Simulation summary

According to TASK on r2SCAN geometries, rutile GeO₂ (P42/mnm) doped with Mo on 6.25% of the Ge sites (2.2×10²¹ cm⁻³) (neutral dopants in a periodic supercell, undoped r2SCAN lattice parameters, without SOC) (remark: not checked against measurements) has a calculated mean energy of the lowest majority-spin Mo d level in the gap above the valence band edge of 1.27 eV, a calculated bottom of the lowest majority-spin Mo d level in the gap (above the valence band edge) of 1.18 eV, a calculated lowest majority-spin Mo d defect level in the band gap, top relative to the VBM of 1.35 eV, a filling of the lowest majority-spin Mo d level in the gap of 100 % and a share on Mo of the lowest majority-spin Mo d level in the gap of 80 %.